Computed values

| Crystal | Symmetry | Functional | Calculated direct gap Eg^dir [eV] |
|---|---|---|---|
| Ba1 Mg2 P2 | No. 164 | HSE06 | 2.50 |
| Ag1 F6 K1 Pd1 | No. 149 | HSE06 | 2.86 |
| Pb4SbF11 | I4 | HSE06 | 5.80 |
| Cu2 F15 V2 | No. 2 | r2SCAN+U | 0.54 |